Within DFT (LDA), In2GaP2As (P3m1) is found to have a calculated bandgap energy of 0.00 eV.
the 4H-ZnS (10-10) surface (13.3 Å film) was studied in HSE06@PBE, where its ionization potential equals 6.66 eV. Experiment gives ZnS (phase not stated) an ionisation energy of 7.5 eV.
Within HSE06@PBE, ordered WSe0.5Te1.5 (Pmm2) (remark: doubtful: the step to a band edge, which was taken from another method's bands, may not hold here) is found to have a calculated bandgap energy of 1.16 eV.
AgSn2 (Fm-3m) was studied in r2SCAN+D3(BJ)+SOC, where its DOS within ~0.4 eV of EF equals 0.470 states/eV per atom.
Within DFT-PBEsol, the (110) surface of Heusler MnNi2Sn (Fm-3m) (4.2 Å film) is found to have an E_surf of 1.49 J m-2.
ordered Ta0.5Nb0.5C (C2/m) was studied in DFT-r2SCAN, where its DOS within ~0.4 eV of EF equals 0.312 states/eV per atom.
ZnCd2Hg3S3Te3 (Cm) was studied in DFT (LDA), where its heat of formation equals -0.33 eV per atom.
ordered TiSi0.5Ge0.5 (P-6m2) was studied in DFT-PBEsol, where its average Fermi velocity equals 3.028 10⁵ m/s.
Within DFT-PBE, Zr substituting for Nb (site 3 of 3) in TaNbCN (Pm) (1 in 6) (remark: doubtful: it includes the strain energy of another functional's geometry) is found to have a substitutional energy of -1.34 eV.
A neutral missing F atom in Na3PaF8 (I4/mmm) (24-atom cell) was studied in DFT-PBEsol, where its total spin magnetic moment of the cell equals 1 μB and its maximum local spin moment equals 0.498 μB.
Within MACE-MPA-0 (machine-learned potential), TiMoN2 (P-3m1) is found to have a mean atomic volume of 9.9 A^3/atom.
Fe2Co3PtNi2 (R3m) was studied in PET-OMat-S (machine-learned potential), where its mean atomic volume equals 11.7 A^3/atom.
InScAl2O6 (P21/c) was studied in DFT-HSE06, where its calculated bandgap energy equals 4.26 eV.
Within HSEsol, a 2D sheet of ordered GaS0.5Se0.5 is found to have a calculated bandgap energy of 2.87 eV.
In3P2As (Imm2) was studied in HSEsol, where its calculated bandgap energy equals 0.88 eV.
Within DFT-PBE, Hf2TaC3 (I4/mmm) is found to have an a-axis length of 3.244 Å and a length of lattice vector c of 13.73 Å.
Within DFT-PBEsol, AuAg3In (Cm) is found to have an a-axis length of 5.208 Å, a lattice constant b of 2.937 Å, a length of lattice vector c of 11.82 Å, a ρ of 11.81 g/cm^3, a ⟨dNN⟩ of 2.867 Å and a mean interatomic distance between silver and its 12 nearest neighbouring atoms of 2.931 Å.
Within PBE+D3(BJ), HfZrS3Se (Cm) is found to have a mean atomic volume of 22.4 A^3/atom.
Neutral interstitial Mg in MgScAlO4 (R3m) (under +0.5% of biaxial strain in the (0001) plane (on the ordered crystal's own axes), 28-atom cell, from the pure elements) was studied in PET-OMat-S (machine-learned potential), where its E_f equals 4.54 eV.
ordered Al0.25In0.75P0.25As0.75 (Amm2) was studied in DFT-PBEsol, where its G_VRH equals 30.77 GPa, its Hill-averaged Young's modulus equals 79.27 GPa, its excess enthalpy over a mechanical mixture of Amm2 In4PAs3 and Amm2 Al4PAs3 equals 9.063 meV per atom, its Poisson's ratio (Voigt–Reuss–Hill average) equals 0.288, its empirically estimated Vickers hardness equals 4.647 GPa and its polycrystalline longitudinal elastic wave velocity vl equals 4.551 km/s.
Within SCAN, O substituting for N (next to 3 Hf and 3 Zr) in HfZrTiN3 (P3m1) (1 in 12) is found to have a DOS within ~0.4 eV of EF of 0.352 states/eV per atom.
Within DFT-PBE, a neutral missing N atom (site 1 of 6) in In5AlN6 (P3m1) (36-atom cell, from the pure elements) is found to have an E_f of 1.27 eV.
the fcc Co (111) surface (12.0 Å film) was studied in PET-OMat-S (machine-learned potential), where its E_surf equals 2.06 J m-2. Measurements on Co (Fm-3m) find a mean surface energy of 2.282 J/m² (high temperature, near melting point).
Within HSE06@PBE, the Ga2AlSb3 (100) surface (I-4m2) (6.6 Å film) is found to have a calculated minimum direct energy gap of 0.999 eV.
Within PBE+D3(BJ), BiSbSeTe2 (Pm) is found to have a heat of formation of -0.22 eV per atom.
Hf substituting for In (site 1 of 2) in ordered In0.5Ga0.5P (Cm) (11.1% Hf) was studied in PW91 (remark: doubtful: the moment doesn't fit the electron count, so bands are partly filled on this k-mesh), where its total spin magnetic moment of the cell equals 0.751 μB and its maximum local spin moment equals 0.260 μB.
the wurtzite AlP (11-20) surface (P63mc) (5.8 Å film) was studied in DFT-r2SCAN, where its E_surf equals 1.01 J m-2.
Within DFT-r2SCAN, Zn substituting for In (site 3 of 4) in In4GaAs2Sb3 (Cm) (1 in 12) is found to have a substitutional energy of 0.43 eV.
the PdSeS (010) surface (P21/c) (5.8 Å film) was studied in DFT-PBEsol, where its ⟨dNN⟩ equals 2.262 Å, its z_max − z_min of the slab's atomic positions equals 4.833 Å and its minimum interatomic distance equals 2.122 Å.
Within DFT-PBE, LiAg2Cu2Cl5 (Cm) is found to have a highest Γ-point phonon frequency of the simulation cell of 341.8 cm-1.
Si substituting for In (next to 3 As and 1 P) in CuPt-ordered InP0.5As0.5 (1 in 14) was studied in PBE+D3 (remark: doubtful: it includes the strain energy of another functional's geometry), where its substitutional energy equals 0.38 eV.
Within r2SCAN+rVV10, neutral As on the C site in Nb2CAs MAX phase (32-atom cell) is found to have a DOS within ~0.4 eV of EF of 0.344 states/eV per atom.